At the PBE level, the (001) surface of scheelite-type CaMoO4 in I41/a (8.7 Å film) shows an ionisation energy of 7.50 eV.
At the PET-MAD-S 1.6 (machine-learned potential) level, In4As2NSb in Pm shows a B0 of 61 GPa.